formula & symmetry & theory & result \\
\hline
Ba4As2BrCl & P2/m & r2SCAN+rVV10 & electrons per atom (filled shells, Ba 5p) 6.0; band centre from the valence band top (filled shells, Ba 5p) -12.92 eV; electrons per atom (filled shells, As 4s) 1.8; band centre from the valence band top (filled shells, As 4s) -8.31 eV; electrons per atom (filled shells, As 4p) 5.0; band centre from the valence band top (filled shells, As 4p) -0.38 eV \\
Rb3OI & P63/mmc & r2SCAN+rVV10 & electrons per atom (filled shells, Rb 4p) 6.0; band centre from the valence band top (filled shells, Rb 4p) -11.64 eV; electrons per atom (filled shells, O 2p) 5.4; band centre from the valence band top (filled shells, O 2p) -0.51 eV; electrons per atom (filled shells, I 5p) 5.7; band centre from the valence band top (filled shells, I 5p) -3.91 eV \\
Pd8PtCu2 & C2/m & r²SCAN & electrons per atom (filled shells, Pd 4d) 9.3; band centre from the Fermi level (filled shells, Pd 4d) -2.62 eV; electrons per atom (filled shells, Pt 5d) 9.0; band centre from the Fermi level (filled shells, Pt 5d) -3.10 eV; electrons per atom (filled shells, Cu 3d) 9.8; band centre from the Fermi level (filled shells, Cu 3d) -1.99 eV \\
Y3Fe6Al2 & Im-3m & r²SCAN & electrons per atom (filled shells, Y 4d) 2.3; band centre from the Fermi level (filled shells, Y 4d) -1.95 eV; electrons per atom (filled shells, Fe 3d) 6.7; band centre from the Fermi level (filled shells, Fe 3d) -2.47 eV; electrons per atom (filled shells, Al 3p) 2.6; band centre from the Fermi level (filled shells, Al 3p) -2.71 eV \\